Simulation summary

| crystal | system | functional | remark | lower bound on the uptake rate on W(110) relative to that on SiO2 at 250 °C, as log10 | lower bound on the uptake rate on W(110) relative to that on SiO2 at 350 °C, as log10 | upper bound of log_10(r_W(110)/r_SiO2), r = uptake rate, at 250 °C | upper bound of log_10(r_W(110)/r_SiO2), r = uptake rate, at 350 °C |
|---|---|---|---|---|---|---|---|
| clean tungsten (110) versus OH-terminated amorphous SiO2 (4.1 OH/nm²) | initial uptake of HfCl4 after the inhibitor 2,2,6,6-tetramethyl-3,5-heptanedione (enol) (100 Pa; a full layer wherever it stays), at 10 Pa precursor | transition-state theory on optB88-vdW//r²SCAN+rVV10 (no better than guessing on published processes) | r2SCAN+rVV10 missed its lab check on sticking probabilities; first steps on ideal surfaces, not a film's selectivity; one patch of a glass that a learned potential made; the limits are for a further step that takes 1 s or no time; the slab has a lower form; this approach missed its lab check on selectivity; uptake on SiO2 is rough; uptake on W(110) is rough | -7.1 | -8.0 | -6.0 | -5.0 |